First-principles data

Task: estimate the SevenNet-l3i5 (machine-learned potential) result for Hf2Zr4PtAu3Ni2Al6 [No. 8].
Answer: transverse elastic wave velocity in the polycrystal 1.783 km/s and θD from the mean sound velocity 229.9 K

Q: What does GGA-PBEsol give for ScMoB2 [No. 38]?
A: The transverse elastic wave velocity in the polycrystal is 5.327 km/s and the θD from the mean sound velocity is 781.8 K.